We ran PBEsol on r2SCAN geometries on dissolved Pt in VN (P-6m2) (rich limits set by the pure elements or spontaneous vacancies, ignoring other compounds) (remark: the same calculation in r2SCAN missed its lab check; may not be converged with the cell's size; this route is in doubt) and found that its equilibrium E_a for N-vacancy-assisted diffusion from the ground-state site, V-rich is 4.93 eV and its equilibrium activation energy Q for diffusion via N vacancies in the N-rich limit, measured from its lowest-energy site is 13.20 eV.
We ran PBEsol on r2SCAN geometries on Sn impurity in TaN (P-6m2, hexagonal) (Δμ_i ≤ 0 and vacancy E_f ≥ 0 as the only bounds on the rich limits, no limits from other compounds) (remark: the same calculation in r2SCAN missed its lab check; may not be converged with the cell's size; this route is in doubt) and found that its equilibrium E_a for N-vacancy-assisted diffusion from the ground-state site, Ta-rich is 10.46 eV and its equilibrium activation energy Q for diffusion via N vacancies in the N-rich limit, measured from its lowest-energy site is 18.47 eV.